Computed values

Ag occupying an interfacial Si site in the coincidence-matched Si-terminated CoSi2(111)/β-Si3N4(0001) heterostructure, ground-state solute site, one solute per 0.49 nm² of interface, lattice-matched at 4:1 surface cells with a 0° twist, Si3N4 strained by -1.2% and -1.2% | DFT (r2SCAN) (remark: an idealized interface, with no sites tried inside the Si3N4) | solute-to-nearest-Si distance for the Ag solute 2.38 Å | solute-to-nearest-Co distance for the Ag solute 2.48 Å | net atomic charge of the Ag solute (Bader) -0.21 e | Voronoi volume of the Ag solute 15.1 Å^3